Calculated properties

Compound & Symmetry & Functional & Result \\
\hline
Pb7 Rh3 & Im3̄m, no. 229 & PBEsol, Reuss's bound at 300 K & PBEsol Reuss bulk modulus K_R at 300 K 81.8 GPa \\
B31 nickel monosilicide & - & phonons alone in PBEsol, at 300 K & electron λ_mfp(300 K) 15.1 nm \\
Ca3 Ge1 Te4 & R3m, no. 160 & r2SCAN meta-GGA & minimum directional electron effective mass 0.22 m₀; maximum directional electron effective mass 0.45 m₀; electron density-of-states effective mass 0.37 m₀; vertical energy gap from the conduction band edge to the next band up 0.50 eV; smallest splitting between the lowest and next conduction bands near the conduction band minimum 0.46 eV; hole effective mass in the lightest direction 0.26 m₀ \\
uranyl fluoride & R3̄m, no. 166 & an independent-particle absorption spectrum (r2SCAN+rVV10, shifted to HSE06's gap) & 589 nm birefringence 0.310; index of refraction n for 589 nm light 1.70; theoretical absorption onset offset E_onset − E_g 0.43 eV \\